Compound, Symmetry, Case, Method, Remark, CBM effective mass [m_0]
Zn6S2Se3Te, Pm, -, DFT (LDA), -, 0.10
H2TeNF5, P2_1, -, rev-vdW-DF2, -, 0.91
YTaO4 (yttrium tantalate), P-4m2, on the lattice of BiTaO4, DFT-PBEsol, doubtful, 0.71
Mg4SSe3, Amm2, +1.2% biaxial strain in the (001) plane, hybrid DFT (HSE06), -, 0.22
C34H54Te2, P-1, -, r²SCAN+D3(BJ), doubtful: the cell isn't fully relaxed, 3.42
KSrGeO3F, P-6m2, -, DFT (r2SCAN), -, 0.55
RuPbO3, P2_1/m, at 6 GPa, r²SCAN+D3(BJ), doubtful, 2.66
SrTiN2O8, C2/c, -, DFT-PBEsol, doubtful, 3.25
C6H6BrN, P2_1/m, at 6 GPa, PBEsol+D3, -, 2.63
KH2PO3S, Cm, +1% biaxial strain in the (001) plane, vdW-DF, -, 0.47
Ga2SiGeO6, P31m, at 3 GPa, DFT-PBEsol, -, 0.33
SnSc2Te, I-42d, -, hybrid DFT (HSE06), doubtful, 1.24
spinel zinc gallate, -, +1.6% uniaxial strain along [001], hybrid DFT (HSE06), -, 0.27
RaLi2GeSe4, I-42m, -, DFT (r2SCAN), -, 0.42
monoclinic silver(I) carbonate, -, -0.75% uniaxial strain along [100], DFT (r2SCAN), -, 0.72
CSe2, Pa-3, at 6 GPa, rev-vdW-DF2, -, 1.36